Formula; Space group; System; Theory; Result
TiCl3; -; Hg_Ti in a sheet, 1 out of 8; PBE; "unit-cell parameter a 6.292 Å; thickness excluding van der Waals radii 2.866 Å; ⟨d⟩ from the doped site to its 6 NNs 2.715 Å; areal strain based on area per atom 5.204 %"
trigonal CdHg2Zn3Te6; P3m1, No. 156; Ga_Zn (site 3 of 3), 1 out of 9; LDA; "unit-cell parameter a 4.418 Å; cell length c 21.66 Å; ⟨d⟩ from the doped site to its 4 NNs 2.732 Å; ΔV/V (per-atom volumes) 1.014 %"
rhombohedral TiFeO3; R3c, No. 161; Ge_Fe, 1 out of 8; PBE; "unit-cell parameter a 5.164 Å; cell length c 13.79 Å; ⟨d⟩ from the doped site to its 6 NNs 2.224 Å; ΔV/V (per-atom volumes) 1.870 %"
rhombohedral MgHgSeTe; R3m, No. 160; -; r2SCAN; "unit-cell parameter a 4.449 Å; cell length c 21.68 Å"